## α-Al2O3, N–Cu defect pair (N_O–Cu_i), charge -1, spin 1/2, about C1 symmetry, nucleus: O with 4 Al at 1.85 to 2.00 Å, 1.9 Å from the atom with the most spin
HSE06 results
remark: this charge is never the stable one
¹⁷O isotropic hyperfine coupling constant: -33.5 MHz
axial component of the ¹⁷O hyperfine tensor, (A∥ − A_iso)/2: -2.39 MHz
electric quadrupole interaction constant eQV_zz/h of O-17: 2.48 MHz
nuclear quadrupole coupling asymmetry η: 0.40
net unpaired spin inside the atomic Voronoi polyhedron: 0.018 electrons
site-projected net spin of s character (PAW sphere): 0.003 electrons

## HfO2 [Pca21], Al on Hf's site next to interstitial H, charge +1, spin 1/2, about C1 symmetry, nucleus: O with 3 Hf at 2.08 to 2.20 Å and 1 O at 2.29 Å, 2.29 Å from the atom with the most spin
r2SCAN on HSE06 geometries results
remark: a lower, rearranged state exists; the electron may be partly the host's own; in a test radical the isotropic part was over 25% off the all-electron value
¹⁷O isotropic hyperfine coupling constant: -64.6 MHz
axial component of the ¹⁷O hyperfine tensor, (A∥ − A_iso)/2: -53.7 MHz

## beta-Ga2O3 [C2/m], Fe–Mg defect pair (Fe_Ga–Mg_Ga), charge 0, spin 2, on the Ga site with 6 O at a mean 2.00 Å and the Ga site with 6 O at a mean 2.00 Å, about C1 symmetry, nucleus: O with 2 Ga at 1.83 to 1.84 Å and 1 Fe at 1.97 Å, 1.97 Å from the atom with the most spin
r2SCAN on HSE06 geometries results
remark: in a test radical the isotropic part was over 25% off the all-electron value
¹⁷O isotropic hyperfine coupling constant: -26.8 MHz
axial component of the ¹⁷O hyperfine tensor, (A∥ − A_iso)/2: -2.86 MHz

## monoclinic ZrO2 [P2_1/c], La–Ta defect pair (La_Zr–Ta_Zr), charge -1, spin 1/2, about C1 symmetry, nucleus: O with 1 Ta at 2.14 Å and 3 Zr at 2.17 to 2.26 Å, 2.14 Å from the atom with the most spin
r2SCAN on HSE06 geometries results
remark: in a test radical the isotropic part was over 25% off the all-electron value
¹⁷O isotropic hyperfine coupling constant: -1.94 MHz
axial component of the ¹⁷O hyperfine tensor, (A∥ − A_iso)/2: -3.23 MHz